First-principles data

Task: estimate the r2SCAN result for Y3Ir2PdAl3 (P-62m).
Answer: elastic stiffness C11 154 GPa, elastic stiffness C12 89.4 GPa, elastic stiffness C13 108 GPa, elastic stiffness C33 160 GPa and elastic stiffness C44 60.3 GPa

Task: estimate the r²SCAN+U result for NaCo(SO4)F·2H2O (P21/m).
Answer: elastic stiffness C11 79.2 GPa, elastic stiffness C12 34.5 GPa, elastic stiffness C13 31.3 GPa, elastic stiffness C22 94.7 GPa, elastic stiffness C23 32.6 GPa and elastic stiffness C33 77.2 GPa

Q: What does r2SCAN give for SrCaSn4 (F-43m)?
A: The elastic stiffness C11 is 70.1 GPa, the elastic stiffness C12 is 28.8 GPa and the elastic stiffness C44 is 26.7 GPa.

Q: What does r2SCAN give for KAgF5 (C2/m)?
A: The elastic stiffness C44 is 19.7 GPa, the elastic stiffness C55 is 13.4 GPa, the elastic stiffness C66 is 8.8 GPa, the elastic stiffness C15 is 9.8 GPa, the elastic stiffness C25 is -2.0 GPa and the elastic stiffness C35 is -2.5 GPa.

Q: What does r2SCAN give for InZr4N3 (P63/mmc)?
A: The elastic stiffness C11 is 339 GPa, the elastic stiffness C12 is 105 GPa, the elastic stiffness C13 is 118 GPa, the elastic stiffness C33 is 297 GPa and the elastic stiffness C44 is 120 GPa.

Q: What does r2SCAN give for LaCo2AsN (Cmcm)?
A: The elastic stiffness C44 is 69.7 GPa, the elastic stiffness C55 is 90.5 GPa and the elastic stiffness C66 is 79.3 GPa.

Task: estimate the r2SCAN result for Mn5SiB2 (I4/mcm).
Answer: elastic stiffness C11 353 GPa, elastic stiffness C12 85.2 GPa, elastic stiffness C13 93.0 GPa, elastic stiffness C33 245 GPa, elastic stiffness C44 161 GPa and elastic stiffness C66 140 GPa

Q: What does r2SCAN give for Sr2Bi2O5 (Pnma)?
A: The elastic stiffness C44 is 23.6 GPa, the elastic stiffness C55 is 21.2 GPa and the elastic stiffness C66 is 31.6 GPa.

Q: What does r2SCAN give for Ba3RhPd (P21/m)?
A: The elastic stiffness C44 is 12.1 GPa, the elastic stiffness C55 is 6.9 GPa, the elastic stiffness C66 is 10.3 GPa, the elastic stiffness C15 is -3.9 GPa, the elastic stiffness C25 is 1.3 GPa and the elastic stiffness C35 is -5.2 GPa.

Q: What does r²SCAN+rVV10 give for C8H16Cl2S2Se (C2/c)?
A: The elastic stiffness C44 is 6.1 GPa, the elastic stiffness C55 is 5.7 GPa, the elastic stiffness C66 is 5.6 GPa, the elastic stiffness C15 is -0.2 GPa, the elastic stiffness C25 is -0.4 GPa and the elastic stiffness C35 is 0.6 GPa.

Task: estimate the r2SCAN result for SrMg2In6 (Immm).
Answer: elastic stiffness C44 10.8 GPa, elastic stiffness C55 13.5 GPa and elastic stiffness C66 20.8 GPa

Task: estimate the r²SCAN+U result for KMnO2 (P21/m).
Answer: elastic stiffness C11 130 GPa, elastic stiffness C12 25.0 GPa, elastic stiffness C13 40.6 GPa, elastic stiffness C22 239 GPa, elastic stiffness C23 34.9 GPa and elastic stiffness C33 75.9 GPa

Q: What does r2SCAN give for BaLaCuO3 (Cmcm) (remark: elastically unstable)?
A: The elastic stiffness C44 is -8.5 GPa, the elastic stiffness C55 is 26.5 GPa and the elastic stiffness C66 is 19.9 GPa.

Q: What does r2SCAN give for TiTaSi2P2 (P4mm)?
A: The elastic stiffness C11 is 315 GPa, the elastic stiffness C12 is 92.0 GPa, the elastic stiffness C13 is 71.0 GPa, the elastic stiffness C33 is 374 GPa, the elastic stiffness C44 is 46.5 GPa and the elastic stiffness C66 is 162 GPa.

Task: estimate the r2SCAN result for ZrCu2As2 (P-3m1).
Answer: elastic stiffness C11 206 GPa, elastic stiffness C12 78.3 GPa, elastic stiffness C13 78.4 GPa, elastic stiffness C33 187 GPa, elastic stiffness C44 27.7 GPa and elastic stiffness C14 11.9 GPa

Task: estimate the r2SCAN result for Gd2O2(CO3) (Cmcm).
Answer: elastic stiffness C11 184 GPa, elastic stiffness C12 101 GPa, elastic stiffness C13 87.6 GPa, elastic stiffness C22 175 GPa, elastic stiffness C23 108 GPa and elastic stiffness C33 275 GPa

Q: What does r²SCAN+rVV10 give for C15H16AgN3O3S (P-1)?
A: The elastic stiffness C24 is 0.7 GPa, the elastic stiffness C25 is 2.1 GPa, the elastic stiffness C26 is -3.3 GPa, the elastic stiffness C34 is -0.3 GPa, the elastic stiffness C35 is 12.8 GPa and the elastic stiffness C36 is 0.1 GPa.

Task: estimate the r2SCAN result for La2MnPt3Ga4 (P-4m2).
Answer: elastic stiffness C11 142 GPa, elastic stiffness C12 92.8 GPa, elastic stiffness C13 99.3 GPa, elastic stiffness C33 154 GPa, elastic stiffness C44 45.4 GPa and elastic stiffness C66 20.5 GPa

Q: What does r²SCAN+rVV10 give for Y5Bi4Te (I4/m)?
A: The elastic stiffness C16 is 19.4 GPa.

Q: What does r²SCAN+rVV10 give for CuAuF5 (C2/c) (remark: elastically unstable)?
A: The elastic stiffness C46 is 2.6 GPa.

Q: What does r²SCAN+rVV10 give for C16H10O2S (P-1)?
A: The elastic stiffness C44 is 4.8 GPa, the elastic stiffness C55 is 11.3 GPa, the elastic stiffness C66 is 5.3 GPa, the elastic stiffness C14 is -0.3 GPa, the elastic stiffness C15 is -5.2 GPa and the elastic stiffness C16 is -1.2 GPa.

Task: estimate the r²SCAN+U result for CaCo3V4O12 (P1).
Answer: elastic stiffness C45 -11.9 GPa, elastic stiffness C46 -10.1 GPa and elastic stiffness C56 9.4 GPa

Task: estimate the r2SCAN result for BaCu2Si2 (Cmcm).
Answer: elastic stiffness C11 124 GPa, elastic stiffness C12 49.8 GPa, elastic stiffness C13 22.4 GPa, elastic stiffness C22 97.2 GPa, elastic stiffness C23 47.9 GPa and elastic stiffness C33 80.0 GPa

Q: What does r²SCAN+U give for Zn2FeV3O8 (R-3m)?
A: The elastic stiffness C11 is 299 GPa, the elastic stiffness C12 is 141 GPa, the elastic stiffness C13 is 129 GPa, the elastic stiffness C33 is 287 GPa, the elastic stiffness C44 is 58.5 GPa and the elastic stiffness C14 is 14.4 GPa.